Simulation summary

a-InGaZnO<sub>4</sub> obtained at a quenching rate of 270 K ps⁻¹, Ga atom (neighbours O at 1.80, 1.83 and 1.90 Å; H at 1.58 Å; nearest metal In at 2.95 Å; 1.58 Å from the defect) at an O vacancy holding one H (charge +1; as H on metal; the missing O was bonded to 2 In and 1 Ga; nearest metals Ga at 1.9 Å, In at 2.1 Å, In at 2.5 Å, Ga at 3.5 Å and In at 3.5 Å) by r²SCAN ΔSCF (remark: not checked against measurements; a learned potential made the glass; without the cell's charged background, about 0.2 eV higher per unit of positive charge) → XPS chemical shift ΔE<sub>b</sub> of the Ga 2p level relative to its mean in the defect-free film 0.12 eV